DFT results

amorphous HfO2 with 6.7 OH per nm², reaction O-H* + Ru(PhEt)(Et-chd) → O-Ru(PhEt)(Et-chd·H)* (Ru(PhEt)(Et-chd) = (1-ethyl-1,4-cyclohexadiene)(ethylbenzene)ruthenium), 1.19 nm² cell by rev-vdW-DF2//r2SCAN+rVV10 (remark: r2SCAN+rVV10 missed its lab check on barriers; a lower path may exist; a structure isn't fully relaxed; crowded by its periodic images; one patch of a glass that a learned potential made) => activation energy from the adsorbed state 1.39 eV, transition-state energy referenced to the reactants at infinite separation 0.24 eV